Calculated properties

CaMg(AsO4)F (space group C2/c) was studied in DFT-r2SCAN, where its distance to the next valence band equals 0.01 eV.
Rb₂BiNpO₆ (space group Fm-3m, no. 225) was studied in DFT-r2SCAN, where its distance to the next valence band equals 0.56 eV.
La₂AgInS₅ (space group Cmc2₁, no. 36) was studied in DFT-r2SCAN, where its distance to the next valence band equals 0.13 eV.
Within r2SCAN+rVV10, Rb2NaAsCl6 (space group I4/m) is found to have a distance to the next valence band of 0.77 eV.
RbSr₄(BO₃)₃ (space group Ama2, no. 40) was studied in DFT-r2SCAN, where its distance to the next valence band equals 0.00 eV.
Tl₂CeU₃O₁₂ (space group R-3m, no. 166) was studied in DFT-r2SCAN, where its distance to the next valence band equals 0.00 eV.
Within r2SCAN+rVV10, AgCuIn₂Te₂Se₂ (space group C2, no. 5) is found to have a distance to the next valence band of 0.01 eV.
Within r2SCAN+rVV10, C₇H₇IN₂O₃ (space group P-1, no. 2) is found to have a distance to the next valence band of 0.14 eV.